Computed values

At the PET-OMat-S (machine-learned potential) level, Co3IrGe4 (Pm) (remark: doubtful: it relaxed to a cell whose proportions differ from the given one's by over 8%) shows an isotropic aggregate VS of 2.351 km s⁻¹ and a θD from the mean sound velocity of 325.8 K.
According to DFT-PBEsol, Al4ZrTiO10 (Amm2) has an isotropic aggregate VS of 4.703 km s⁻¹ and a θD from the mean sound velocity of 710.2 K.
At the PET-OMat-S (machine-learned potential) level, Ca4Sn6AlZn (P1) shows an isotropic aggregate VS of 1.639 km s⁻¹ and a θD from the mean sound velocity of 183.0 K.
According to PET-OMAD-S (machine-learned potential), HfZr3Ir4As4 (P-43m) has an isotropic aggregate VS of 2.063 km s⁻¹ and a θD from the mean sound velocity of 259.5 K.
At the PET-OMAD-S (machine-learned potential) level, MgBeSi2As4 (I-4) shows an isotropic aggregate VS of 3.092 km s⁻¹ and a θD from the mean sound velocity of 371.1 K.
According to DFT (LDA), CdHg2ZnTe4 (Amm2) has an isotropic aggregate VS of 1.531 km s⁻¹ and a θD from the mean sound velocity of 161.2 K.
At the BEEF-vdW level, Ca2CdTe2S (Immm) shows an isotropic aggregate VS of 2.227 km s⁻¹ and a θD from the mean sound velocity of 238.6 K.
According to DFT-PBEsol, Li2ThGeSe3S (Pm) has an isotropic aggregate VS of 2.039 km s⁻¹ and a θD from the mean sound velocity of 241.0 K.
At the DFT-HSE06 level, Co2FeZn (P4/mmm) (remark: doubtful: it relaxed to a cell whose proportions differ from the given one's by over 8%) shows an isotropic aggregate VS of 2.673 km s⁻¹ and a θD from the mean sound velocity of 383.9 K.
At the SOGGA level, LiAg3Sr4As4 (I-42m) shows an isotropic aggregate VS of 2.340 km s⁻¹ and a θD from the mean sound velocity of 271.0 K.
According to DFT-PBEsol, ordered Mo0.5W0.5O3 (P-1) has an isotropic aggregate VS of 2.571 km s⁻¹ and a θD from the mean sound velocity of 352.9 K.
According to Stillinger-Weber (force field), Hg3Zn3SeS3Te2 (Cm) has an isotropic aggregate VS of 1.970 km s⁻¹ and a θD from the mean sound velocity of 223.1 K.
At the rigid-ion Morse (force field) level, ordered Sr0.25Ca0.75O (P-43m) shows an isotropic aggregate VS of 1.616 km s⁻¹ and a θD from the mean sound velocity of 203.4 K.
According to BEEF-vdW, Na2Li2Cl3Br (P4/mmm) has an isotropic aggregate VS of 2.657 km s⁻¹ and a θD from the mean sound velocity of 315.3 K.
At the DFT-PBEsol level, Pt2Cu3Ag3 (Fmmm) shows an isotropic aggregate VS of 1.981 km s⁻¹ and a θD from the mean sound velocity of 273.8 K.
At the DFT-PBEsol level, AlScIn2N4 (C2/m) shows an isotropic aggregate VS of 4.222 km s⁻¹ and a θD from the mean sound velocity of 624.4 K.
At the PET-OMat-S (machine-learned potential) level, Sr4SeTe2S (Cmmm) shows an isotropic aggregate VS of 2.328 km s⁻¹ and a θD from the mean sound velocity of 237.0 K.
At the DFT-PBEsol level, Ba2TiSnS6 (R-3) shows an isotropic aggregate VS of 2.190 km s⁻¹ and a θD from the mean sound velocity of 257.5 K.
According to DFT-PBEsol, FeGa2Al6 (P-62m) has an isotropic aggregate VS of 3.338 km s⁻¹ and a θD from the mean sound velocity of 444.9 K.
According to PET-OMat-S (machine-learned potential), Ir2P2TeS (P2_1) has an isotropic aggregate VS of 3.262 km s⁻¹ and a θD from the mean sound velocity of 417.1 K.
According to PET-OMat-S (machine-learned potential), Tl3VSe3S (R3m) has an isotropic aggregate VS of 1.028 km s⁻¹ and a θD from the mean sound velocity of 110.5 K.
At the rVV10+SOC level, SnPb3Te4 (Pm-3m) shows an isotropic aggregate VS of 1.745 km s⁻¹ and a θD from the mean sound velocity of 176.2 K.
At the PET-OMAD-S (machine-learned potential) level, LaY3Se6 (Fdd2) shows an isotropic aggregate VS of 1.917 km s⁻¹ and a θD from the mean sound velocity of 206.5 K.
At the DFT-r2SCAN level, NbW3 (Immm) shows an isotropic aggregate VS of 2.765 km s⁻¹ and a θD from the mean sound velocity of 362.3 K.
At the optB88-vdW level, Cs3Ga3Sb2AsH3 (R3) shows an isotropic aggregate VS of 1.601 km s⁻¹ and a θD from the mean sound velocity of 176.2 K.
According to DFT-PBEsol, Ti3PtCo2 (P4/mmm) has an isotropic aggregate VS of 2.515 km s⁻¹ and a θD from the mean sound velocity of 354.7 K.
At the PET-OMat-S+D3(BJ) (machine-learned potential) level, Zn3CdSSe2Te (Pm) shows an isotropic aggregate VS of 2.006 km s⁻¹ and a θD from the mean sound velocity of 230.1 K.
At the DFT-PBEsol level, Mg2Cd3S2Te3 (Imm2) shows an isotropic aggregate VS of 1.752 km s⁻¹ and a θD from the mean sound velocity of 190.0 K.
According to HISS+SOC, Sn3Si3N8 (R-3m) has an isotropic aggregate VS of 5.105 km s⁻¹ and a θD from the mean sound velocity of 775.6 K.
At the PET-OMat-S (machine-learned potential) level, Hf2TiFe6Sn3 (Immm) shows an isotropic aggregate VS of 3.150 km s⁻¹ and a θD from the mean sound velocity of 427.1 K.
At the DFT-PBEsol level, Al3As2Sb (Imm2) shows an isotropic aggregate VS of 2.999 km s⁻¹ and a θD from the mean sound velocity of 340.7 K.
According to DFT-PBEsol, Fe3Cu4Ga (P4/mmm) has an isotropic aggregate VS of 2.764 km s⁻¹ and a θD from the mean sound velocity of 407.9 K.